1. interstitial O near the a-HfO₂/a-Al₂O₃ interface, d = 0.1 Å from interface 2 (a-Al₂O₃ side), Al_1Hf_2O_1 neighbour shell at q = 0, Al_1Hf_2 at q = -2: TASK (remark: one site in one model; not converged with the cell's size; the same calculation in HSE06 missed its lab check) transition level above valence band of amorphous HfO2 (0/-2) 0.91 eV
2. O vacancy with 2 Al substituting for 2 neighboring Hf near the a-HfO₂/a-SiO₂ interface, depth in a-HfO₂ = 1.2 Å, relative to interface 1: HISS (remark: one site in one model; one charge is only metastable; the glass itself may hold the carrier; includes a wider rearrangement of the stack; the same calculation in HSE06 missed its lab check) transition level above valence band of amorphous HfO2 (+1/0) -0.33 eV